Simulation summary

At the OFR2 level, Ca2IrZn6 in P-3m1 shows a computed band gap of 0.00 eV.
At the DFT (r2SCAN) level, a USbSe(100) slab in P4/nmm, #129 (8.2-Å-thick slab) shows a computed band gap of 0.00 eV.
At the DFT-PBEsol level, Fe3Co4 in R-3m, #166 shows a density of electronic states g(E) within roughly 0.4 eV on either side of the Fermi level of 0.855 states/eV per atom, a spin polarisation of the electronic states near the Fermi level of -55.29 % and a maximum local spin moment of 2.732 μB.
According to PET-OMat-S (machine-learned potential), the point defect Zn_Al (next to 6 Al, 2 Nb, 2 Ti and 2 W) in TiNbWAl5 in P4/mmm, #123 (site fraction 1/20) has a substitution energy E_sub of 0.18 eV.